Computed values

When Ag1 Cu1 P1 S4 [I4̄, #82] is calculated with GGA-PBEsol, the formation energy is -0.22 eV/atom.

We ran HSE on Ba1 Be1 O4 Sn1 [Cm, #8] and found that its formation energy is -2.33 eV/atom.

We ran HSE on As1 C2 Hf4 Sb1 [P6̄m2, #187] (remark: doubtful: it includes the strain energy of another functional's geometry) and found that its formation energy is -0.98 eV/atom.

We ran GGA-PBEsol on Cs2Ag2ZrS3Se [P1] and found that its formation energy is -1.07 eV/atom.

We ran PET-OMAD-S (machine-learned potential) on ZnPbP2 [I-42d] and found that its formation energy is 0.05 eV/atom.

When Cu3In [Pm-3m] is calculated with OFR2, the formation energy is 0.02 eV/atom.

We ran LAK on Nb6 Pt1 Rh1 [Pm3̄, #200] and found that its formation energy is -0.41 eV/atom.

We ran GGA-PBEsol on TaWN2 [Pmn21] and found that its formation energy is -0.52 eV/atom.

We ran r2SCAN+SOC on Ge1 I6 Sb1 Tl1 [P312, #149] and found that its formation energy is -0.55 eV/atom.

When Cu3 Ir1 Ti4 [P4mm, #99] is calculated with GGA-PBEsol, the formation energy is -0.27 eV/atom.

We ran vdW-DF-cx on S4 Sn1 W1 [P6̄m2, #187] and found that its formation energy is -0.52 eV/atom.

We ran BEEF-vdW on Au2 Nb1 Zr5 [P4̄m2, #115] and found that its formation energy is -0.26 eV/atom.

When Ge1 Nd2 Ni2 Si1 [P6̄m2, #187] is calculated with mBEEF (remark: doubtful: it includes the strain energy of another functional's geometry), the formation energy is -0.53 eV/atom.

When Ir2 Rh1 V1 [P4/mmm, #123] is calculated with r2SCAN+SOC, the formation energy is -0.50 eV/atom.

When chalcopyrite zinc tin arsenide is calculated with HSE, the formation energy is -0.27 eV/atom. As measured, it has a formation enthalpy of -58.6 kJ/mol.

We ran HSE on ZrGa2Al3 [P-4m2] and found that its formation energy is -0.30 eV/atom.

We ran BEEF-vdW on Al1 Be1 Sc1 Se4 [I4̄, #82] and found that its formation energy is -1.02 eV/atom.

When Sc2TiN3 [I4/mmm] is calculated with RPA@r2SCAN, the formation energy is -1.95 eV/atom.

When Ga4 Sr1 Y1 [F4̄3m, #216] is calculated with HSE, the formation energy is -0.48 eV/atom.

We ran optB88-vdW on Pt6CuSb [Fm-3m] (remark: doubtful: it includes the strain energy of another functional's geometry) and found that its formation energy is -0.02 eV/atom.

When Al2 Ga3 N4 P1 [Cm, #8] is calculated with HSE (remark: doubtful: it includes the strain energy of another functional's geometry), the formation energy is -0.75 eV/atom.

We ran r²SCAN on Ga2 Li2 S1 Se3 [C2, #5] and found that its formation energy is -1.09 eV/atom.

We ran rMS-RPBEl on MgAgPdAu [Pmmm] and found that its formation energy is -0.48 eV/atom.

When AgAl5 [Pmmm] is calculated with PET-OMat-S (machine-learned potential), the formation energy is 0.00 eV/atom.